Pd5AuAs2 (space group Immm) by r2SCAN → formation energy per atom -0.3 eV per atom